DFT results

1. AgCd2AlS4 [I-42m], S vacancy: HSE06 hybrid DFT (2+/0) level relative to the valence band maximum 1.20 eV, (2+/0) level's depth below the conduction band minimum 1.27 eV
2. Zr₃SiO₈ [I4̄2m, #121], Al at the Si position: DD-RSH-CAM (1+/1-) level relative to the valence band maximum 1.57 eV, (1+/1-) level's depth below the conduction band minimum 5.18 eV
3. Ca3(PO4)2 [R-3m], Cl on O's site, site 18h at 0.16 0.84 0.57: HSE06 hybrid DFT (1+/1-) level relative to the valence band maximum 4.85 eV, (1+/1-) level's depth below the conduction band minimum 2.63 eV
4. In₄Sc₂O₉ [P3̄c1, #165], F at the O position, 12g (0.04, 0.36, 0.92): r²SCAN with HSE06 band edges (1+/0) level relative to the valence band maximum 3.99 eV, (1+/0) level's depth below the conduction band minimum 0.02 eV